Compound  System  Functional  Remark  Result
a-SiO₂ terminated by OH at an areal density of 4.1 nm⁻²  band of the O-H stretch of hydrogen-bonded OH bonded to Si (the lower in wavenumber of 2 such; one mode per cell) at the reacting site before the step O-H* + Hf(NEtMe)4 → O-Hf(NEtMe)3* + HNEtMe, A_cell = 1.5 nm²  r2SCAN+rVV10  one small patch, and a learned potential made the glass  d_avg of the bonds involved in the stretching mode 0.978 Å; Cartesian spring constant between the bonded atoms along the internuclear axis 41.0 eV/Å²; H-bond length d(H···O) 1.68 Å
otherwise hydrogen-terminated Si(110) surface  band of the symmetric Si-H stretch of SiH3 bonded to Si (one mode per cell) at the reacting site before the step SiH3* → SiH* + H2(g) (at two bonded surface atoms (Si-SiH3 and Si-H)), A_cell = 1.3 nm²  rev-vdW-DF2  -  d_avg of the bonds involved in the stretching mode 1.499 Å